Computed values

| Formula | Symmetry | Case | Theory | Remark | Result |
|---|---|---|---|---|---|
| Al2Lu | Fd-3m, cubic | Lu_i center, in an interstitial hole (non-split), lowest formation energy among the sites found | r²SCAN + dilute-defect thermodynamics | not checked against measurements | effective formation energy at 300 °C in the stoichiometric crystal 6.36 eV; effective defect formation energy E_f,eff from the local Arrhenius slope of concentration at 300 °C, off-stoichiometric with 0.2 at.% excess Al 7.50 eV; effective defect formation energy E_f,eff from the local Arrhenius slope of concentration at 300 °C, off-stoichiometric with 0.2 at.% excess Lu 5.22 eV |
| SiF3 adsorbate on the clean (111) surface of copper | - | not dissociated, surface concentration 1.14E14 cm-2 | r²SCAN+rVV10 | - | minimum Si-Cu distance between adsorbate Si and surface Cu 2.26 Å; largest Δd(Si-F) on adsorption 0.024 Å |
| indium gallium zinc oxide | R3m, rhombohedral | Ca_In center, ordered structure, -1 charge state, defect concentration 1×10²⁰ cm⁻³, 300 K, RTA, electron-phonon scattering neglected | r²SCAN + T-matrix and Boltzmann transport | this method missed its lab check on dopants that give free carriers; the defect's scattering is probably a little low; the real, disordered material conducts heat much less well | frequency below which phonons carry 50% of the heat 1.7 THz; phonon MFP at 50% thermal conductivity accumulation 200 nm |
| reaction of Ti(CH3)Cl3 with SiH4 to form Ti(SiH3)Cl3 and CH4 in the gas phase | - | - | ωB97M-V//ωB97X-D3(BJ) | not checked against measurements | singlet TS enthalpy relative to isolated reactants (T = 298 K) 124.2 kJ mol⁻¹ |
| hydroxylated ZnO (wurtzite) (0001), 5.6 bridging OH/nm^2 | - | reaction O-H* + O-Sn(NMe2)3* → (O)2Sn(NMe2)2* + HNMe2 (later ligand exchange; following O-H* + Sn(NMe2)4 → O-Sn(NMe2)3* + HNMe2; the grafted Sn is bonded to one O and one OH of the surface), 1.08 nm² slab cell | HSE06-D3(BJ)//r²SCAN+rVV10 | not checked against measurements; the polar slab has an unscreened field | reaction energy with products at infinite separation 0.48 eV; reaction energy, final state = products on the surface before desorption -0.32 eV; E_des of the gaseous product 0.81 eV |
| diamond cubic silicon | - | Mn_Si center, charge +1, spin 1, about Td symmetry, nucleus: Mn with 4 Si at 2.48 to 2.49 Å, part of the defect and with the most spin | DD-PBE0 on HSE06 geometries | may be spin-contaminated | site spin magnetisation (Voronoi-cell integration) 3.622 electrons |
| hydroxylated monoclinic ZrO2 (-111) surface with a bridging OH density of 4.5 nm⁻² | - | reaction O-H* + HfI4 → O-HfI3* + HI, 1.33 nm² surface unit cell, gas-phase pressure of 10 Pa | transition-state theory on optB88-vdW//r²SCAN+rVV10 | r2SCAN+rVV10 missed its lab check on sticking probabilities; a lower path may exist; includes a rearrangement of the surface; other bonds change too | log10 of the net rate per site in s⁻¹ at 150 °C, for this reaction in the absence of competing ones -0.3; log10 of the net rate per site in s⁻¹ at 250 °C, for this reaction in the absence of competing ones 2.7; log10 of the net rate per site in s⁻¹ at 350 °C, for this reaction in the absence of competing ones 3.8; log10 of the net rate per site in s⁻¹ at 450 °C, for this reaction in the absence of competing ones 3.9 |
| Si(nPr)Cl3 adsorbed on amorphous Al2O3 with 7.2 OH per nm² | - | coverage 0.90 per nm², reacted: split into SiC3H7Cl2 (on O) and Cl (unbound), 1 Si-Cl bond opened | r²SCAN+rVV10 | not checked against measurements; one small patch, and a learned potential made the glass; the surface is metastable, as it has a lower form; other products may be lower | reactive adsorption energy E_ads vs. gas-phase adsorbate (more negative = stronger binding) -1.47 eV |
| otherwise clean Ge(001)-2×1 with one Sn atom at the other end of the first atom's dimer | - | reaction Cl* + H* → HCl(g) (recombinative desorption) at neighbouring atoms of two dimers in one row (Ge-Cl and Ge-H), 2.56 nm² slab cell | r²SCAN+rVV10 | not checked against measurements | reaction energy with products at infinite separation 1.82 eV; reaction energy, final state = products on the surface before desorption 1.41 eV; E_des of the gaseous product 0.41 eV |
| chlorine-terminated Si(001)-2×1 surface, in-plane strain +1.5% (positive = tensile) | - | reaction Sn (second layer) + Si (top layer) → Sn (top layer) + Si (second layer) (direct exchange between the top two layers; the two bonded atoms swap places directly, with no adatom or vacancy to help), 2.44 nm² slab cell | transition-state theory on r²SCAN+rVV10 | not checked against measurements | log₁₀ of the first-order rate constant for barrier crossing at 400 °C, in s⁻¹ -11.4; log₁₀ of the first-order rate constant for barrier crossing at 600 °C, in s⁻¹ -5.7; log₁₀ of the first-order rate constant for barrier crossing at 800 °C, in s⁻¹ -2.1; log₁₀ of the first-order rate constant for barrier crossing at 1000 °C, in s⁻¹ 0.3 |
| titanium trialuminide | I4/mmm, tetragonal | In diffusing by the vacancy mechanism, substitutional on the Al site, paired with V_Al | optB86b-vdW on r²SCAN geometries | not checked against measurements | vacancy–solute binding energy, positive for attraction 0.17 eV |
| the reaction CHCHCHCHC* → CCHCHCHC* + H* on Ru(0001) | - | - | rev-vdW-DF2 | - | C–H distance in the transition state, breaking bond 1.54 Å; TS imaginary mode frequency with a frozen slab (absolute value) 762 1/cm; net atomic Bader charges summed over the adsorbate in the transition state -0.95 e; zero-point energy correction to the forward activation energy -0.10 eV |
| bare W(110) | - | ordered monolayer of the phosphonic acid C8H19O3P (R-PO(OH)2 → RPO3* + H2, R = octyl), 3.54 molecules per nm², 1 per cell | optB88-vdW on rev-vdW-DF2 geometries | not checked against measurements; noisy by about 0.05 eV | φ (uncoated substrate) 5.06 eV |
| selenium–hafnium neutral-atom pair in isolation | - | lowest electronic state found, relative to the separated-atom limit | scalar-relativistic CCSD(T) | not checked against measurements; lacks spin-orbit coupling, which matters here; less sure, as one determinant describes the pair poorly | interatomic potential at 1.2 Å 79.61 eV |
| CpH on the Co/Si-terminated CoSi(100) surface | - | - | rev-vdW-DF2 | - | nearest surface Co distance from adsorbate C 2.01 Å; nearest surface Si distance from adsorbate C 1.96 Å; largest C-C bond length inside the adsorbate 1.55 Å |
| Ta(CH3)F4* dissociation to TaF4* + CH3* on Al3Ta(110)-Al | - | - | r²SCAN+rVV10//rev-vdW-DF2 | this method puts whole depositions too far uphill | ΔE of reaction with adsorbates at infinite separation 0.05 eV |